Computed values

rev-vdW-DF2 run on α-cristobalite SiO₂(101) surface with 4.9 single silanol groups per nm², band of the O-H stretch of OH bonded to Si (one mode per cell) at the reacting site after the step Ge-O-H* + HfCl4 → Ge-O-HfCl3* + HCl (earlier: GeCl4 binds at O-H and loses Cl as HCl, then H2O replaces the grafted group's Cl with OH, releasing HCl (three times)), A_cell = 1.6 nm² (remark: not checked against measurements; the product may have lower forms) finished: IR band intensity per simulation cell (electric field along the surface normal) = 4.8 km/mol